Simulation summary

PaBa2Br8 in C2/m, No. 12
functional: r²SCAN+rVV10
electron mass (along c): 2.1 m_e
electron mass (along b): 19 m_e

NbTeS4 in P-1, No. 2
functional: r²SCAN+rVV10
electron mass (at 10° from [111]): 0.43 m_e
electron mass (at 14° from [1−11]): 1.6 m_e
electron mass (at 16° from [10−1]): 2.8 m_e

NiNa2Cl5 in P21/m, No. 11
functional: r²SCAN+U+rVV10
electron mass (along b): 1.1 m_e
electron mass (along [101]): 5.3 m_e

Ga2AuCuS4 in I-4, No. 82
functional: r2SCAN
electron mass (in the ab plane): 0.15 m_e
electron mass (along c): 0.14 m_e